DFT results

Crystal  Case  Theory  Remark  log10 of the reactive sticking probability at 300 °C, assuming no blocking by the layer
surface reaction MoOCl4_ads → MoCl4_ads + O_ads on Mo(110) with 5.3 × 10¹⁴ cm⁻² of preadsorbed NH  1.12 nm² cell  harmonic transition-state theory on RPBE//rev-vdW-DF2  the layer rearranges into a higher form than its reference, and a lower one may exist; may be too fast, as any rise to the separated fragments isn't counted  0.0
the reaction Ru(C6H6)(chd)* → Ru(cyclo[CH2CHCHCHCHCH])(C6H6)* + H* on Ru(0001) precovered with 7.5 NH per nm²  1.59 nm² cell, chd: 1,3-cyclohexadiene  harmonic transition-state theory on r²SCAN+rVV10//rev-vdW-DF2  the same calculation in rev-vdW-DF2 missed its lab check on clean surfaces' barriers; any barrier to entering the layer is left out; may be too fast, as any rise to the separated fragments isn't counted  -1.9
RhCl(PF3)2(ads) → RhCl(PF3)(ads) + PF3(ads) on Cl-covered Rh(111), initial Cl coverage 2.5 atoms nm⁻²  1.57 nm² cell  harmonic transition-state theory on optB88-vdW//rev-vdW-DF2  the same calculation in rev-vdW-DF2 missed its lab check on clean surfaces' barriers; no saddle, as the path falls straight to the products; may be too fast, as any rise to the separated fragments isn't counted  0.0